Calculated properties

phosphosilicate glass (P/Si molar ratio 0.125, simulated as Si₃₂P₄O₇₄), reaction P=O + HF → P(F)-OH of one molecule with one P=O bond, at one 1.45 Å bond picked for a low product, with the attacked P bonded to 4 O, and the double bond's O to 1 P
functional: rev-vdW-DF2 on r2SCAN+rVV10 geometries
remark: not checked against measurements; the glass is a bond-switching model
energy of the molecular precursor state relative to the gas-phase molecule plus the empty glass: -0.55 eV

borosilicate glass with an atomic ratio B:Si = 4:15 (modeled as Si₃₀B₈O₇₂), reaction B-O + HF → B-F + H-O of one molecule with one B-O bond, one reaction site chosen for a low transition state: 1.37 Å bond, attacked B 3-fold coordinated by O, leaving O linked to 1 B and 1 Si at 125° from the bond
functional: r2SCAN on r2SCAN+rVV10 geometries
remark: not checked against measurements; the glass is a bond-switching model
energy of the molecular precursor state relative to the gas-phase molecule plus the empty glass: -0.35 eV

hydrogenated a-SiCN containing 39 atom % H (Si₃₆N₂₂C₂₈H₅₄ supercell), reaction Si-CH3 + NH3 → Si-NH2 + CH4 of one molecule with one Si-CH3 bond, representative scissile bond of 1.87 Å, attacked Si center bearing 2 N and 2 C, departing C bearing 3 H and 1 Si, angled 110°, 111° and 113° from that bond
functional: r2SCAN on r2SCAN+rVV10 geometries
remark: not checked against measurements; the glass is a bond-switching model
energy of the molecular precursor state relative to the gas-phase molecule plus the empty glass: 0.51 eV

porous OSG (SiCOH) network of composition Si₂₇C₁₈O₄₅H₅₄ with three Si atoms for every two methyl groups, reaction Si-CH3 + H2O → Si-OH + CH4 of one molecule with one Si-CH3 bond, one bond chosen for a low TS, 1.83 Å long, coordination 3 O + 1 C at the attacked Si and 3 H + 1 Si at the leaving C, angles to the bond at that C 110°, 110°, 112°
functional: rev-vdW-DF2 on r2SCAN+rVV10 geometries
remark: not checked against measurements; the glass is a bond-switching model
energy of the molecular precursor state relative to the gas-phase molecule plus the empty glass: -0.34 eV

amorphous Si₂₈B₂₄N₅₄C₈H₁₀ cell representing SiBCN with 8 at.% H, reaction B-C + HF → B-F + H-C of one molecule with one B-C bond, one bond picked for low TS energy, r = 1.59 Å, attacked B coordination: 2 N + 1 C, leaving C coordination: 3 B + 1 Si (99°, 116°, 126° to the bond)
functional: PBE0-D3(BJ) on r2SCAN+rVV10 geometries
remark: not checked against measurements; the glass is a bond-switching model; this glass's gap and easiest reactions may be those of defects
energy of the molecular precursor state relative to the gas-phase molecule plus the empty glass: -0.74 eV

a-SiO₂, reaction Si-O + H2O → Si-OH + H-O of one molecule with one Si-O bond, one site chosen for a low-lying TS, d(Si–O) = 1.63 Å, ∠Si–O–Si = 117°, 4 O on the attacked Si, 2 Si on the leaving O
functional: r2SCAN+rVV10
remark: not checked against measurements; a learned potential made the glass
energy of the molecular precursor state relative to the gas-phase molecule plus the empty glass: -0.44 eV

hydrogenated a-SiCN containing 21 atom % H (Si₄₆N₃₂C₂₆H₂₈ supercell), reaction Si-C + H2O → Si-OH + H-C of one molecule with one Si-C bond, one bond chosen for a low TS, 1.92 Å long, coordination 2 N + 2 C at the attacked Si and 1 H + 3 Si at the leaving C, angles to the bond at that C 84°, 111°, 113°
functional: PBE0-D3(BJ) on r2SCAN+rVV10 geometries
remark: not checked against measurements; the glass is a bond-switching model; this glass's gap and easiest reactions may be those of defects; counted from a lower form of the glass
energy of the molecular precursor state relative to the gas-phase molecule plus the empty glass: -0.09 eV

BPSG dielectric containing three boron and two phosphorus atoms per 14 silicon atoms (represented by Si₂₈B₆P₄O₇₅), reaction Si-O + H2O → Si-OH + H-O of one molecule with one Si-O bond, one site chosen for a low-lying TS, d(Si–O) = 1.62 Å, ∠Si–O–Si = 144°, 4 O on the attacked Si, 2 Si on the leaving O
functional: r2SCAN+rVV10
remark: not checked against measurements; the glass is a bond-switching model
energy of the molecular precursor state relative to the gas-phase molecule plus the empty glass: -0.48 eV

Si₄₄N₆₂H₂₆ model of a-SiN:H with 20% hydrogen content, reaction Si-H + HF → Si-F + H2 of one molecule with one Si-H bond, for a single 1.48 Å bond chosen for its low-energy transition state, bond lengths at the attacked atom Si–H 1.48 Å and Si–N 1.71, 1.76 and 1.79 Å, departing H bound to 1 Si
functional: rev-vdW-DF2 on r2SCAN+rVV10 geometries
remark: not checked against measurements; the glass is a bond-switching model
energy of the molecular precursor state relative to the gas-phase molecule plus the empty glass: -0.89 eV

amorphous Na2Si2O5, reaction Si-O + H2O → Si-OH + H-O of one molecule with one Si-O bond, at one 1.57 Å bond picked for a low transition state, with the attacked Si bonded to 4 O, and the leaving O to 1 Si and 3 Na at angles of 119°, 119° and 120° to the bond
functional: rev-vdW-DF2 on r2SCAN+rVV10 geometries
remark: not checked against measurements; a learned potential made the glass; other bonds change too; the search is unsure in glasses with a metal
energy of the molecular precursor state relative to the gas-phase molecule plus the empty glass: -1.03 eV

silicon-rich hydrogenated amorphous silicon nitride (SiN:H) with 13% H (modelled as Si52N56H16), reaction Si-H + HF → Si-F + H2 of one molecule with one Si-H bond, at one 1.48 Å bond picked as typical, with the attacked Si bonded to 1 H, 2 N and 1 Si, and the leaving H to 1 Si
functional: rev-vdW-DF2 on r2SCAN+rVV10 geometries
remark: not checked against measurements; the glass is a bond-switching model
energy of the molecular precursor state relative to the gas-phase molecule plus the empty glass: -0.74 eV

amorphous SrTiO3, reaction Sr-O + H2O → Sr-OH + H-O of one molecule with one Sr-O bond, at one 2.41 Å bond picked for a low product, with the attacked Sr bonded to 7 O, and the leaving O to 1 Ti and 3 Sr at angles of 98°, 112° and 116° to the bond
functional: rev-vdW-DF2 on r2SCAN+rVV10 geometries
remark: not checked against measurements; a learned potential made the glass; other bonds change too; the search is unsure in glasses with a metal
energy of the molecular precursor state relative to the gas-phase molecule plus the empty glass: -0.99 eV

a-Nb₂O₅, reaction Nb-O + H2O → Nb-OH + H-O of one molecule with one Nb-O bond, a single typical 1.91 Å bond between the attacked Nb (bound to 5 O) and the leaving O (bound to 2 Nb, bond angle 151°)
functional: PBE0-D3(BJ) on r2SCAN+rVV10 geometries
remark: not checked against measurements; a learned potential made the glass; other bonds change too; the search is unsure in glasses with a metal
energy of the molecular precursor state relative to the gas-phase molecule plus the empty glass: -0.83 eV

hydrogenated amorphous silicon-carbon alloy (a-SiC:H) with 42 at.% H (model composition Si₄₀C₄₄H₆₀), reaction Si-C + HF → Si-F + H-C of one molecule with one Si-C bond, for one 1.9 Å bond chosen for a low-energy transition state, attacked Si bonded to 4 C, leaving C bonded to 4 Si at 84°, 104° and 136° to that bond
functional: r2SCAN on r2SCAN+rVV10 geometries
remark: not checked against measurements; the glass is a bond-switching model
energy of the molecular precursor state relative to the gas-phase molecule plus the empty glass: -0.33 eV

a-BN (sp²), reaction B-N + NH3 → B-NH2 + H-N of one molecule with one B-N bond, one typical bond, r = 1.47 Å, θ(B–N–B) = 110°/122° to it, nearest neighbors of attacked B: 3 N, of leaving N: 3 B
functional: r2SCAN on r2SCAN+rVV10 geometries
remark: not checked against measurements; the glass is a bond-switching model; other bonds change too
energy of the molecular precursor state relative to the gas-phase molecule plus the empty glass: -0.56 eV

organosilica glass (SiCOH) with Si:CH3 = 3:1 (model composition Si₃₀C₁₀O₅₅H₃₀), reaction Si-O + H2 → Si-H + H-O of one molecule with one Si-O bond, a single typical 1.61 Å bond between the attacked Si (bound to 4 O) and the leaving O (bound to 2 Si, bond angle 142°)
functional: PBE0-D3(BJ) on r2SCAN+rVV10 geometries
remark: not checked against measurements; the glass is a bond-switching model
energy of the molecular precursor state relative to the gas-phase molecule plus the empty glass: -0.12 eV

a-Ta₃N₅, reaction Ta-N + H2O → Ta-OH + H-N of one molecule with one Ta-N bond, one representative scissile bond (2.09 Å), attacked Ta centre bound to 5 N, leaving-group N bound to 4 Ta at 97°, 99° and 148° to the scissile bond
functional: rev-vdW-DF2 on r2SCAN+rVV10 geometries
remark: not checked against measurements; a learned potential made the glass; other bonds change too; the search is unsure in glasses with a metal
energy of the molecular precursor state relative to the gas-phase molecule plus the empty glass: -0.48 eV

a-ZrSiO₄, reaction Si-O + H2O → Si-OH + H-O of one molecule with one Si-O bond, for cleavage of one typical Si–O bond of length 1.64 Å, Si center bound to 4 O, departing O bound to 1 Si and 2 Zr, angles at O of 113° and 132° to the bond
functional: r2SCAN+rVV10
remark: not checked against measurements; a learned potential made the glass; other bonds change too; the search is unsure in glasses with a metal
energy of the molecular precursor state relative to the gas-phase molecule plus the empty glass: -1.01 eV

a-GeO₂, reaction Ge-O + H2O → Ge-OH + H-O of one molecule with one Ge-O bond, at one 1.77 Å bond selected for low transition-state and product energies, attacked Ge coordinated by 4 O, leaving O by 2 Ge, Ge–O–Ge angle 114°
functional: rev-vdW-DF2 on r2SCAN+rVV10 geometries
remark: not checked against measurements; a learned potential made the glass
energy of the molecular precursor state relative to the gas-phase molecule plus the empty glass: -0.51 eV

amorphous Hf2Si2O5N2, reaction Si-N + NH3 → Si-NH2 + H-N of one molecule with one Si-N bond, at one 1.7 Å bond picked as typical, with the attacked Si bonded to 2 O and 2 N, and the leaving N to 3 Si at angles of 122° and 123° to the bond
functional: r2SCAN+rVV10
remark: not checked against measurements; a learned potential made the glass; other bonds change too; the search is unsure in glasses with a metal
energy of the molecular precursor state relative to the gas-phase molecule plus the empty glass: -1.62 eV

a-Al₂O₃, reaction Al-O + H2O → Al-OH + H-O of one molecule with one Al-O bond, at one 1.83 Å bond selected for low transition-state and product energies, attacked Al coordinated by 5 O, leaving O by 3 Al, Al–O–Al angles of 118° and 148° to the breaking bond
functional: PBE0-D3(BJ) on r2SCAN+rVV10 geometries
remark: not checked against measurements; a learned potential made the glass; other bonds change too; the search is unsure in glasses with a metal; includes a lasting rearrangement of the glass
energy of the molecular precursor state relative to the gas-phase molecule plus the empty glass: -0.98 eV

a-Zn₂SiO₄, reaction Zn-O + H2O → Zn-OH + H-O of one molecule with one Zn-O bond, at one 2.09 Å bond picked for a low product, with the attacked Zn bonded to 4 O, and the leaving O to 1 Si and 2 Zn at angles of 97° and 137° to the bond
functional: r2SCAN+rVV10
remark: not checked against measurements; a learned potential made the glass; the search is unsure in glasses with a metal
energy of the molecular precursor state relative to the gas-phase molecule plus the empty glass: -1.11 eV

organosilicate glass (SiCOH) with CH2 as a quarter of its bridges (modelled as Si32C16O48H32), reaction Si-O + H2O → Si-OH + H-O of one molecule with one Si-O bond, at one 1.63 Å bond picked as typical, with the attacked Si bonded to 2 O and 2 C, and the leaving O to 2 Si at an angle of 145° to the bond
functional: PBE0-D3(BJ) on r2SCAN+rVV10 geometries
remark: not checked against measurements; the glass is a bond-switching model
energy of the molecular precursor state relative to the gas-phase molecule plus the empty glass: -0.50 eV

a-CaMgSi₂O₆, reaction Si-O + H2O → Si-OH + H-O of one molecule with one Si-O bond, for cleavage of one typical Si–O bond of length 1.68 Å, Si center bound to 4 O, departing O bound to 2 Si and 1 Ca, angles at O of 89° and 124° to the bond
functional: rev-vdW-DF2 on r2SCAN+rVV10 geometries
remark: not checked against measurements; a learned potential made the glass; other bonds change too; the search is unsure in glasses with a metal; includes a lasting rearrangement of the glass
energy of the molecular precursor state relative to the gas-phase molecule plus the empty glass: 0.56 eV

amorphous In2O3, reaction In-O + H2O → In-OH + H-O of one molecule with one In-O bond, at one 2.02 Å bond picked for a low transition state, with the attacked In bonded to 6 O, and the leaving O to 3 In at angles of 98° and 138° to the bond
functional: PBE0-D3(BJ) on r2SCAN+rVV10 geometries
remark: not checked against measurements; a learned potential made the glass; other bonds change too; the search is unsure in glasses with a metal
energy of the molecular precursor state relative to the gas-phase molecule plus the empty glass: -0.41 eV

a-Ta₂O₅, reaction Ta-O + HF → Ta-F + H-O of one molecule with one Ta-O bond, one typical bond, r = 2.07 Å, θ(Ta–O–Ta) = 106°/106° to it, nearest neighbors of attacked Ta: 6 O, of leaving O: 3 Ta
functional: PBE0-D3(BJ) on r2SCAN+rVV10 geometries
remark: not checked against measurements; a learned potential made the glass; the search is unsure in glasses with a metal
energy of the molecular precursor state relative to the gas-phase molecule plus the empty glass: -0.11 eV

amorphous SiO₂ with one OH group per six Si atoms (Si₃₆O₇₅H₆ model), reaction Si-O + NH3 → Si-NH2 + H-O of one molecule with one Si-O bond, attack at the Si of one SiO4 unit, 1.62 Å bond picked for low final-state energy, leaving O shared by 2 Si with a bridging angle of 152°
functional: PBE0-D3(BJ) on r2SCAN+rVV10 geometries
remark: not checked against measurements; the glass is a bond-switching model
energy of the molecular precursor state relative to the gas-phase molecule plus the empty glass: -0.77 eV

a-Si₂N₂O, reaction Si-N + NH3 → Si-NH2 + H-N of one molecule with one Si-N bond, single 1.79 Å bond picked for low TS energy, attacked Si 4-fold coordinated by N, leaving N 3-fold coordinated by Si with its other bonds at 93° and 156° to this one
functional: rev-vdW-DF2 on r2SCAN+rVV10 geometries
remark: not checked against measurements; a learned potential made the glass
energy of the molecular precursor state relative to the gas-phase molecule plus the empty glass: -0.26 eV

non-crystalline SiOₓ of composition x = 1.5 (Si₄₄O₆₆ cell), reaction Si-Si + HF → Si-F + H-Si of one molecule with one Si-Si bond, at one 2.33 Å bond selected for low transition-state energy, attacked Si coordinated by 2 O and 2 Si, leaving Si by 2 O and 2 Si, its other bonds at 101°, 111° and 122° to the breaking bond
functional: rev-vdW-DF2 on r2SCAN+rVV10 geometries
remark: not checked against measurements; the glass is a bond-switching model
energy of the molecular precursor state relative to the gas-phase molecule plus the empty glass: -0.37 eV

a-Al₃O₃N, reaction Al-O + H2O → Al-OH + H-O of one molecule with one Al-O bond, one representative 1.79 Å bond, attacked Al coordinated by 2 O and 2 N, leaving O by 3 Al at 89° and 131° to that bond
functional: r2SCAN on r2SCAN+rVV10 geometries
remark: not checked against measurements; a learned potential made the glass; other bonds change too; the search is unsure in glasses with a metal
energy of the molecular precursor state relative to the gas-phase molecule plus the empty glass: 1.35 eV

amorphous HfO2, reaction Hf-O + H2 → Hf-H + H-O of one molecule with one Hf-O bond, at one 1.92 Å bond picked for a low transition state, with the attacked Hf bonded to 7 O, and the leaving O to 2 Hf at an angle of 113° to the bond
functional: r2SCAN+rVV10
remark: not checked against measurements; a learned potential made the glass; the search is unsure in glasses with a metal
energy of the molecular precursor state relative to the gas-phase molecule plus the empty glass: -0.05 eV

SiCO glass without hydrogen (carbon content 9 at.%, represented by Si₄₂C₁₀O₆₄), reaction Si-C + H2O → Si-OH + H-C of one molecule with one Si-C bond, scission of one typical 1.89 Å bond, first shell of attacked Si: 3 O + 1 C, of departing C: 4 Si, Si–C–Si angles involving this bond 107°, 114° and 117°
functional: rev-vdW-DF2 on r2SCAN+rVV10 geometries
remark: not checked against measurements; the glass is a bond-switching model
energy of the molecular precursor state relative to the gas-phase molecule plus the empty glass: -0.03 eV